{"formula": "atomic oxygen on a -3% strained Hf(0001) surface", "xc": "r2SCAN (VASP, free layers: 2, k points: 12, layers: 4)", "adsorption energy of oxygen at a coverage of 1/4 ML [eV]": -6.41, "adsorption energy of oxygen on increasing the coverage from 1/4 to 1/2 ML [eV]": -6.16, "O adsorption energy (θ = 1/2 → 1 ML) [eV]": -5.35}
{"formula": "atomic oxygen on a -3% strained Pd(111) surface", "xc": "RPA (VASP)", "adsorption energy of oxygen at a coverage of 1/4 ML [eV]": -1.03, "adsorption energy of oxygen on increasing the coverage from 1/4 to 1/2 ML [eV]": -0.32}
{"formula": "atomic oxygen on an Ir monolayer on Ru/Ir(111) at a strain of +1%", "xc": "BEEF-vdW (Quantum ESPRESSO, free layers: 2, k points: 12, layers: 6)", "adsorption energy of oxygen at a coverage of 1/4 ML [eV]": -1.48, "work function change at 1/4 ML [eV]": 0.14}
{"formula": "atomic oxygen on a -2% strained Sc(0001) surface", "xc": "BEEF-vdW (VASP, free layers: 2, k points: 12, layers: 4, vacuum ang: 16)", "adsorption energy of oxygen at a coverage of 1/4 ML [eV]": -6.13, "adsorption energy of oxygen on increasing the coverage from 1/4 to 1/2 ML [eV]": -6.12}
{"formula": "atomic oxygen on a +2% strained Fe(110) surface", "xc": "RPA (VASP, free layers: 2, layers: 4)", "adsorption energy of oxygen at a coverage of 1/4 ML [eV]": -3.14, "adsorption energy of oxygen on increasing the coverage from 1/4 to 1/2 ML [eV]": -2.34}
{"formula": "oxygen on the (0001) face of rhenium", "xc": "r2SCAN (VASP, free layers: 2, k points: 12, layers: 4, spin orbit: False)", "adsorption energy of oxygen at a coverage of 1/4 ML [eV]": -3.78, "frequency of the oxygen vibration normal to the surface at 1/4 ML coverage [cm⁻¹]": 551}
{"formula": "oxygen adlayer on an Al(ML)/Al/Ag(111) stack subjected to -2.8% strain", "xc": "the mean of r2SCAN and BEEF-vdW", "adsorption energy of oxygen at a coverage of 1/4 ML [eV]": -4.66, "energy to exchange the top two layers with adsorbed oxygen [eV/atom]": 0.00}
{"formula": "oxygen on Au(111)", "xc": "the mean of r2SCAN and BEEF-vdW", "adsorption energy of oxygen at a coverage of 1/4 ML [eV]": -0.05, "adsorption energy of oxygen on increasing the coverage from 1/4 to 1/2 ML [eV]": 0.66, "O adsorption energy (θ = 1/2 → 1 ML) [eV]": 1.78, "work function change at 1/4 ML [eV]": 0.66, "frequency of the oxygen vibration normal to the surface at 1/4 ML coverage [cm⁻¹]": 366, "energy to exchange the top two layers with adsorbed oxygen [eV/atom]": 0.00}
{"formula": "O* on the Ag(111)-supported Ir monolayer", "xc": "the mean of r2SCAN and BEEF-vdW", "adsorption energy of oxygen at a coverage of 1/4 ML [eV]": -3.08, "energy to exchange the top two layers with adsorbed oxygen [eV/atom]": 0.77}
{"formula": "oxygen on a monolayer of Ru on Ag(111)", "xc": "the mean of r2SCAN and BEEF-vdW", "adsorption energy of oxygen at a coverage of 1/4 ML [eV]": -4.06, "adsorption energy of oxygen on increasing the coverage from 1/4 to 1/2 ML [eV]": -3.46, "energy to exchange the top two layers with adsorbed oxygen [eV/atom]": 1.2}
{"formula": "oxygen adlayer on Al(111) with the second metal layer replaced by Ir", "xc": "r2SCAN (VASP, free layers: 2, k points: 12, layers: 4)", "adsorption energy of oxygen at a coverage of 1/4 ML [eV]": -4.81, "work function change at 1/4 ML [eV]": 0.14}
{"formula": "O adsorbed on monolayer Ag on Au(111) under +5% strain", "xc": "the mean of r2SCAN and BEEF-vdW", "adsorption energy of oxygen at a coverage of 1/4 ML [eV]": -0.70, "adsorption energy of oxygen on increasing the coverage from 1/4 to 1/2 ML [eV]": 0.33, "energy to exchange the top two layers with adsorbed oxygen [eV/atom]": -0.026}
{"formula": "oxygen on a monolayer of Pt on Re(0001) at +3.5% strain", "xc": "the mean of r2SCAN and BEEF-vdW", "adsorption energy of oxygen at a coverage of 1/4 ML [eV]": -0.97, "frequency of the oxygen vibration normal to the surface at 1/4 ML coverage [cm⁻¹]": 465, "energy to exchange the top two layers with adsorbed oxygen [eV/atom]": -0.44}
{"formula": "oxygen adlayer on a Cu(ML)/Cu/Co(0001) stack subjected to +7% strain", "xc": "the mean of r2SCAN and BEEF-vdW", "adsorption energy of oxygen at a coverage of 1/4 ML [eV]": -1.80, "adsorption energy of oxygen on increasing the coverage from 1/4 to 1/2 ML [eV]": -0.6, "O adsorption energy (θ = 1/2 → 1 ML) [eV]": 0.86, "energy to exchange the top two layers with adsorbed oxygen [eV/atom]": 0.00}
{"formula": "O adsorbed on monolayer Pt on Pd(111) under +5% strain", "xc": "the mean of r2SCAN and BEEF-vdW", "adsorption energy of oxygen at a coverage of 1/4 ML [eV]": -1.61, "work function change at 1/4 ML [eV]": 0.10, "energy to exchange the top two layers with adsorbed oxygen [eV/atom]": -0.064}
{"formula": "atomic oxygen on a -2% strained Mo(110) surface", "xc": "r2SCAN (VASP)", "adsorption energy of oxygen at a coverage of 1/4 ML [eV]": -4.31, "adsorption energy of oxygen on increasing the coverage from 1/4 to 1/2 ML [eV]": -4.04, "O adsorption energy (θ = 1/2 → 1 ML) [eV]": -3.43}
{"formula": "O adsorbed on monolayer Ru on Ir/Rh(111) under +2% strain", "xc": "the mean of r2SCAN and BEEF-vdW", "adsorption energy of oxygen at a coverage of 1/4 ML [eV]": -2.95, "adsorption energy of oxygen on increasing the coverage from 1/4 to 1/2 ML [eV]": -2.38, "O adsorption energy (θ = 1/2 → 1 ML) [eV]": -1.87, "work function change at 1/4 ML [eV]": 0.22, "frequency of the oxygen vibration normal to the surface at 1/4 ML coverage [cm⁻¹]": 478, "energy to exchange the top two layers with adsorbed oxygen [eV/atom]": 0.33}
{"formula": "O adsorbed on monolayer Cu on Rh(111) under +3% strain", "xc": "the mean of r2SCAN and BEEF-vdW", "adsorption energy of oxygen at a coverage of 1/4 ML [eV]": -2.02, "adsorption energy of oxygen on increasing the coverage from 1/4 to 1/2 ML [eV]": -1.03, "O adsorption energy (θ = 1/2 → 1 ML) [eV]": 0.35, "work function change at 1/4 ML [eV]": 0.92, "frequency of the oxygen vibration normal to the surface at 1/4 ML coverage [cm⁻¹]": 391, "energy to exchange the top two layers with adsorbed oxygen [eV/atom]": 0.071}
{"formula": "atomic oxygen on a +5% strained Ag(111) surface", "xc": "the mean of r2SCAN and BEEF-vdW", "adsorption energy of oxygen at a coverage of 1/4 ML [eV]": -0.64, "adsorption energy of oxygen on increasing the coverage from 1/4 to 1/2 ML [eV]": 0.3, "O adsorption energy (θ = 1/2 → 1 ML) [eV]": 1.41, "work function change at 1/4 ML [eV]": 1.07, "frequency of the oxygen vibration normal to the surface at 1/4 ML coverage [cm⁻¹]": 299, "energy to exchange the top two layers with adsorbed oxygen [eV/atom]": 0.00}
{"formula": "O adsorbed on monolayer Rh on Ag(111) under +1% strain", "xc": "the mean of r2SCAN and BEEF-vdW", "adsorption energy of oxygen at a coverage of 1/4 ML [eV]": -3.09, "adsorption energy of oxygen on increasing the coverage from 1/4 to 1/2 ML [eV]": -2.30, "energy to exchange the top two layers with adsorbed oxygen [eV/atom]": 0.82}
{"formula": "oxygen on the (111) face of nickel", "xc": "RPA (VASP, k points: 16)", "adsorption energy of oxygen at a coverage of 1/4 ML [eV]": -2.19}
{"formula": "oxygen on a monolayer of Co on Ni on Co(0001) at +1% strain", "xc": "HSE06 (our DFT code)", "adsorption energy of oxygen at a coverage of 1/4 ML [eV]": -2.42, "work function change at 1/4 ML [eV]": 0.67}
{"formula": "atomic oxygen on a -1.3% strained Ir(111) surface", "xc": "PET-MAD (a learned potential)", "adsorption energy of oxygen at a coverage of 1/4 ML [eV]": -2.71, "adsorption energy of oxygen on increasing the coverage from 1/4 to 1/2 ML [eV]": -2.32, "O adsorption energy (θ = 1/2 → 1 ML) [eV]": -0.96, "frequency of the oxygen vibration normal to the surface at 1/4 ML coverage [cm⁻¹]": 503}
{"formula": "O* on the W(110)-supported Re monolayer", "xc": "the mean of r2SCAN and BEEF-vdW", "adsorption energy of oxygen at a coverage of 1/4 ML [eV]": -3.44, "adsorption energy of oxygen on increasing the coverage from 1/4 to 1/2 ML [eV]": -3.18, "O adsorption energy (θ = 1/2 → 1 ML) [eV]": -2.67, "work function change at 1/4 ML [eV]": 0.23, "frequency of the oxygen vibration normal to the surface at 1/4 ML coverage [cm⁻¹]": 497, "energy to exchange the top two layers with adsorbed oxygen [eV/atom]": -0.12}
{"formula": "oxygen on the (0001) face of yttrium", "xc": "the mean of r2SCAN and BEEF-vdW", "adsorption energy of oxygen at a coverage of 1/4 ML [eV]": -6.35, "adsorption energy of oxygen on increasing the coverage from 1/4 to 1/2 ML [eV]": -6.36, "O adsorption energy (θ = 1/2 → 1 ML) [eV]": -6.43, "frequency of the oxygen vibration normal to the surface at 1/4 ML coverage [cm⁻¹]": 203, "energy to exchange the top two layers with adsorbed oxygen [eV/atom]": 0.00}
{"formula": "atomic oxygen on a +4% strained Os(0001) surface", "xc": "the mean of r2SCAN and BEEF-vdW", "adsorption energy of oxygen at a coverage of 1/4 ML [eV]": -2.80, "frequency of the oxygen vibration normal to the surface at 1/4 ML coverage [cm⁻¹]": 463, "energy to exchange the top two layers with adsorbed oxygen [eV/atom]": 0.00}
{"formula": "O adsorbed on monolayer Re on Pd(111) under +4% strain", "xc": "BEEF-vdW (Quantum ESPRESSO, free layers: 2, k points: 12, layers: 4)", "adsorption energy of oxygen at a coverage of 1/4 ML [eV]": -4.01, "adsorption energy of oxygen on increasing the coverage from 1/4 to 1/2 ML [eV]": -3.68}
{"formula": "oxygen on a monolayer of Re on Os on Re(0001) at -1% strain", "xc": "BEEF-vdW (VASP, free layers: 2, k points: 12, layers: 4, spin orbit: False)", "adsorption energy of oxygen at a coverage of 1/4 ML [eV]": -3.41, "frequency of the oxygen vibration normal to the surface at 1/4 ML coverage [cm⁻¹]": 532}
{"formula": "oxygen on the (111) face of copper", "xc": "the mean of r2SCAN and BEEF-vdW", "adsorption energy of oxygen at a coverage of 1/4 ML [eV]": -1.55, "adsorption energy of oxygen on increasing the coverage from 1/4 to 1/2 ML [eV]": -0.22, "O adsorption energy (θ = 1/2 → 1 ML) [eV]": 1.20, "work function change at 1/4 ML [eV]": 0.98, "frequency of the oxygen vibration normal to the surface at 1/4 ML coverage [cm⁻¹]": 461, "energy to exchange the top two layers with adsorbed oxygen [eV/atom]": 0.00}
{"formula": "O adsorbed on monolayer Tc on Pd(111) under -3% strain", "xc": "the mean of r2SCAN and BEEF-vdW", "adsorption energy of oxygen at a coverage of 1/4 ML [eV]": -3.60, "adsorption energy of oxygen on increasing the coverage from 1/4 to 1/2 ML [eV]": -3.31, "O adsorption energy (θ = 1/2 → 1 ML) [eV]": -2.91, "work function change at 1/4 ML [eV]": -0.02, "frequency of the oxygen vibration normal to the surface at 1/4 ML coverage [cm⁻¹]": 490, "energy to exchange the top two layers with adsorbed oxygen [eV/atom]": 0.77}
{"formula": "atomic oxygen on a Re monolayer on Tc/Re(0001) at a strain of -2%", "xc": "r2SCAN (our DFT code, free layers: 3, k points: 12, layers: 6)", "adsorption energy of oxygen at a coverage of 1/4 ML [eV]": -3.68, "work function change at 1/4 ML [eV]": 0.07}
{"formula": "O adsorbed on monolayer Re on Ru(0001) under +4% strain", "xc": "the mean of r2SCAN and BEEF-vdW", "adsorption energy of oxygen at a coverage of 1/4 ML [eV]": -3.68, "work function change at 1/4 ML [eV]": 0.02, "energy to exchange the top two layers with adsorbed oxygen [eV/atom]": 0.020}